{"formula": "CHfN2Ti2", "sg": "Immm", "xc": "WC", "near-Fermi-level density of states (DOS, window half-width ≈ 0.4 eV) [states/eV per atom]": 0.335}
{"formula": "NiSSb", "sg": "P2_13", "case": "Se on the S site, 1 out of 8", "xc": "optB88-vdW", "near-Fermi-level density of states (DOS, window half-width ≈ 0.4 eV) [states/eV per atom]": 0.435}
{"formula": "CoFeNi", "sg": "P3m1", "xc": "GGA-PBEsol", "near-Fermi-level density of states (DOS, window half-width ≈ 0.4 eV) [states/eV per atom]": 1.232, "electron spin polarization in an energy window around EF [%]": -46.16, "largest single-site spin moment (m_max) [Bohr magnetons]": 2.387}
{"formula": "AgS3Ta", "sg": "Cmcm", "case": "Nb on the Ta site, 1 out of 6", "xc": "r²SCAN", "near-Fermi-level density of states (DOS, window half-width ≈ 0.4 eV) [states/eV per atom]": 0.045}
{"formula": "WPO5", "sg": "P4/nmm", "xc": "GGA-PBE", "remark": "doubtful", "near-Fermi-level density of states (DOS, window half-width ≈ 0.4 eV) [states/eV per atom]": 0.374}
{"formula": "CSi2", "sg": "P-3m1", "xc": "SCAN", "near-Fermi-level density of states (DOS, window half-width ≈ 0.4 eV) [states/eV per atom]": 0.202}
{"formula": "LaPd2Sb2", "sg": "P4/nmm", "case": "neutral O in an interstitial position, simulation box of 30 atoms", "xc": "r²SCAN", "near-Fermi-level density of states (DOS, window half-width ≈ 0.4 eV) [states/eV per atom]": 0.402}
{"formula": "NbReSi", "sg": "P31m", "xc": "GGA-PBEsol", "near-Fermi-level density of states (DOS, window half-width ≈ 0.4 eV) [states/eV per atom]": 0.586}
{"formula": "ordered Hf0.5Ti1.5N", "sg": "Amm2", "case": "C on the N site (next to 1 Hf and 5 Ti), 1 out of 8", "xc": "GGA-PBEsol", "near-Fermi-level density of states (DOS, window half-width ≈ 0.4 eV) [states/eV per atom]": 0.514}
{"formula": "hexagonal NbSi2", "case": "As on the Si site, 16.7% As-doped", "xc": "GGA-PBEsol", "near-Fermi-level density of states (DOS, window half-width ≈ 0.4 eV) [states/eV per atom]": 0.310}
{"formula": "Co3GeSi2Ti3", "sg": "P-6", "xc": "GGA-PBEsol", "near-Fermi-level density of states (DOS, window half-width ≈ 0.4 eV) [states/eV per atom]": 0.749}
{"formula": "RhRu3", "sg": "P-6m2", "xc": "DFT-LDA", "near-Fermi-level density of states (DOS, window half-width ≈ 0.4 eV) [states/eV per atom]": 0.894}